Compound & Symmetry & Functional & Volume [Å³ per atom] \\
\hline
LiYSe$_2$ & I4$_1$/amd & r2SCAN & 23.4 \\
Zr$_2$Ta$_2$B$_{15}$ & P-6m2 & r2SCAN & 8.7 \\
Cs$_3$TmO$_3$ & C2/m & r2SCAN & 26.5 \\
Ti$_2$VSb & P4$_2$/mmc & r2SCAN & 16.9 \\
CsMg2Mn2As3 & P4mm & r²SCAN+rVV10 & 24.9 \\
CsCuI2 & I-42d & r2SCAN & 39.5 \\
SrUTi$_2$O$_6$ & C2 & r2SCAN & 11.9 \\
KPd$_3$Se$_3$ & Imma & r²SCAN+rVV10 & 24.0 \\